Within r²SCAN+rVV10, t-phase HfO2 (P42/nmc) with 6.25% Al (cation-site basis) and 1.56% compensating O vacancies (O-site basis) (epitaxial constraint: polar phase (001), biaxial strain -2%, orientation of lowest energy for this phase, 1 SQS, Hf30Al2O63) (remark: this method missed its lab check; the tetragonal cell is distorted, and is tetragonal only on average) is found to have a relative energy (polar Pca2_1 film = 0) of 16.1 meV per formula unit. Within HSE06 on r²SCAN+rVV10 geometries, t-phase Hf0.5Zr0.5O2 (P42/nmc) with 6.25% Al (cation-site basis) and 1.56% compensating O vacancies (O-site basis) (epitaxial constraint: polar phase (111), biaxial strain +1%, orientation of lowest energy for this phase, 1 SQS, Hf15Zr15Al2O63) (remark: the same calculation in r2SCAN+rVV10 missed its lab check; the tetragonal cell is distorted, and is tetragonal only on average) is found to have a relative energy (polar Pca2_1 film = 0) of 18.6 meV per formula unit. ZrO2:Gd (Pca2₁, 6.25% cation-site substitution, 1.56% of O sites vacant for charge balance) (epitaxial constraint: polar phase (111), biaxial strain 0%, orientation of lowest energy for this phase, 1 SQS, Zr30Gd2O63) was studied in r2SCAN (remark: not checked against measurements), where its relative energy (polar Pca2_1 film = 0) equals -0.3 meV per formula unit. Si-doped monoclinic ZrO2 (P21/c) with 6.25% of cation sites substituted (epitaxial constraint: polar phase (111), biaxial strain -1%, orientation of lowest energy for this phase, 1 SQS, Zr30Si2O64) was studied in PBEsol (remark: not checked against measurements; the monoclinic phase is strongly distorted), where its relative energy (polar Pca2_1 film = 0) equals -7.1 meV per formula unit.